a free-standing (101) film of 6 cation layers cut from tetragonal (P42/nmc) Hf0.5Zr0.5O2, indexed on a 3.6 × 3.6 × 5.2 Å cell, Hf and Zr in alternate planes, bare, doped with 2 N for O and 1 O vacancy per 45 Å² cell, dopants in the outermost cation layer by r2SCAN+rVV10 (remark: this method missed its lab check; the doped film is only metastable; the doped film is only metastable with the dopants in the middle; includes a rearrangement of a face with the dopants in the middle) => segregation energy E_seg relative to the slab center (negative = favorable) -0.307 eV per N